Calculated properties

formula & symmetry & case & theory & WF [eV] & expt. \\
\hline
(10-11)-oriented Sn$_{2}$Se$_{3}$ surface & R-3c & thickness t = 8.7 Å & DFT-PBEsol & 5.1 & - \\
OsOF3 & Cmcm & sheet, 1 layer & rVV10 & 7.9 & - \\
(100)-oriented Ni$_{13}$V$_{2}$ surface & P-1 & thickness t = 8.5 Å & DFT-PBEsol & 4.8 & - \\
(001)-oriented Ir$_{2}$ZrSi surface & Cmcm & thickness t = 10.3 Å & DFT-HSE06 & 4.4 & - \\
(010)-oriented ordered Ta$_{0.5}$Nb$_{0.5}$W$_{3}$ surface & Imm2 & thickness t = 11.2 Å & OFR2 & 4.7 & - \\
(110)-oriented Al$_{5}$Rh$_{4}$Ta surface & P4/mmm & thickness t = 6.2 Å & DFT-r2SCAN & 4.6 & - \\
(110)-oriented Au$_{2}$PtLa$_{8}$ surface & C2/m & thickness t = 15.0 Å & DFT-r2SCAN & 2.7 & - \\
Fe8Al2Si & C2/m & (100) surface, 5.0 Å film & DFT-HSE06 & 3.9 & - \\
ZrPdIn2 & Cmcm & (001) surface, 3.5 Å film & r2SCAN+SOC & 4.1 & - \\
(101)-oriented In$_{3}$Y$_{6}$O$_{2}$ surface & I4/mmm & thickness t = 4.6 Å & DFT-r2SCAN & 2.7 & - \\
(100)-oriented Be$_{4}$B surface & P4/nmm & thickness t = 10.0 Å & BEEF-vdW & 5.0 & - \\
NiSb2 & Pa-3 & (001) surface, 12.4 Å film & DFT-PBEsol & 4.0 & - \\
(110)-oriented Al$_{5}$Sc$_{4}$Mg surface & P4/mmm & thickness t = 8.9 Å & DFT-PBEsol & 3.7 & - \\
Ti4CSb2 & - & (001) film, about 14 Å thick (on the ordered crystal's own axes) & DFT-PBEsol & 3.7 & - \\
(10-10)-oriented InPdTi surface & P6$_{3}$/mmc & thickness t = 16.0 Å & DFT-PBEsol & 4.8 & - \\
rutile WO2 & P42/mnm & (101) surface, 4.7 Å film & DFT-r2SCAN & 3.9 & WO2 (P21/c): work function 4.95 eV \\